Calculated properties

When P42/nmc-phase ZrO₂ whose cation sites are 18.8% Er and whose O sites are 4.69% vacant, the vacancies compensating the dopant (fully relaxed, single Zr₂₆Er₆O₆₁ SQS) is calculated with r2SCAN+rVV10 (remark: this method missed its lab check; the polar phase is strongly distorted; a more distorted form of the stress-free polar phase is lower; nearer to cubic than to tetragonal), the ΔE relative to the polar Pca2_1 phase is -72.6 meV per formula unit.

We ran transition-state theory on rev-vdW-DF2//r2SCAN+rVV10 on the reaction [C6H4N3]* + MoCl5 → Cl* + [C6H4N3]MoCl4* at a full inhibitor layer of benzotriazole (bound by benzotriazole → C6H4N3* + ½ H2; 5.0 per nm²) on clean (100) surface of TiN (A = 1.78 nm², P = 10 Pa) (remark: not checked against measurements; a structure isn't fully relaxed; from a constrained structure, not a true saddle; its electronic state is in doubt; the adsorbed precursor is ionized, so this holds only at about one per cell; the final products' energy is unknown; with estimated vibrations) and found that its log10 of the net rate per site in s⁻¹ at 250 °C, ignoring competing reactions is -57.4, its log10 of the net rate per site in s⁻¹ at 400 °C, ignoring competing reactions is -45.1 and its log10 of the net rate per site in s⁻¹ at 550 °C, ignoring competing reactions is -37.3.

We ran TASK on r2SCAN geometries on hexagonal ZnO (P63mc) with Se substituting for 6.25% of the O atoms (2.6×10²¹ cm⁻³) (neutral dopants on a regular lattice, r2SCAN cell of the dopant-free crystal, SOC off) (remark: not checked against measurements) and found that its doping-induced conduction band edge shift (aligned at the host cores) is 0.148 eV, its band-unfolding weight of the CBM state is 91 % and its CBM weight on Se is 2.4 %.

When Hf₂Al (I4/mcm) (at the r2SCAN equilibrium geometry) is calculated with LAK + Boltzmann transport with a constant mean free path (remark: not checked against measurements), the transverse orbital magnetoresistance Δρ/ρ at Bλ = 100 T nm (averaged over three axes) is 1.9 %, the transverse orbital magnetoresistance Δρ/ρ at Bλ = 1000 T nm (averaged over three axes) is 39 %, the orbital magnetoresistance with field parallel to current (average of three axes, B times mean free path = 100 T nm) is 1.1 % and the orbital magnetoresistance with field parallel to current (average of three axes, B times mean free path = 1000 T nm) is 18 %.

When CNH₂* → CNH* + H* on the Ni/Si-terminated NiSi(010) surface (lattice parameters b < a < c) is calculated with harmonic transition-state theory on r2SCAN+rVV10//rev-vdW-DF2 (remark: the same calculation in rev-vdW-DF2 missed its lab check on barriers), the base-10 logarithm of the forward reaction rate constant in s⁻¹ at 200 °C is 2.8, the base-10 logarithm of the forward reaction rate constant in s⁻¹ at 300 °C is 4.6, the base-10 logarithm of the forward reaction rate constant in s⁻¹ at 400 °C is 6.0 and the log₁₀(k_−1/s⁻¹), reverse step, per site with θ = 1 for each reacting adsorbate, T = 300 °C is 4.0.

When the gas-phase reaction GaMe2(NEt2) → GaHMe2 + EtN=CHMe is calculated with PBE0-D3(BJ), the imaginary frequency of the transition state (absolute value) is 664 cm-1, the R_TS(C-H) for bond breaking is 1.681 Å, the R_TS(Ga-N) for bond breaking is 2.066 Å and the transition-state Ga-H bond length (bond being formed) is 1.722 Å.

We ran ωB97M-V//ωB97X-D3(BJ) on the gas-phase dissociative electron attachment e⁻ + Hnacnac → CH3NHC(CH2)CHC(CH3)NCH3 + H⁻ (parent molecule: N,N'-dimethyl-2,4-pentanediimine (enamine)) (remark: not checked against measurements) and found that its 0 K thermochemical threshold energy is 2.96 eV.

We ran HSE06 ΔSCF on r2SCAN+rVV10 geometries on an F atom (in ClF; bonded to Cl) of reacted ClF3 (split into ClFO (with O from the slab, with no bond to the surface) and 2 × F (on Si)) on SiO₂ (amorphous, dried, strained and exposed Si, free OH: 1.4/nm²) (at a coverage of 0.69/nm²) (remark: not checked against measurements; one small patch, and a learned potential made the glass; the surface is metastable, as it has a lower form; other products may be lower; less sure, as electrons probably drifted into a level that the hole pulls down) and found that its F 1s binding energy shift relative to the average over inequivalent F atoms bonded to Cl in gas-phase ClF₃ is -0.59 eV.